Calculated properties

Calculations on the Ca-Mn-Bi compound CaMn2Bi2 (#11) with DFT-PBEsol (remark: not the ground state) yield an energy of formation of -0.02 eV per atom.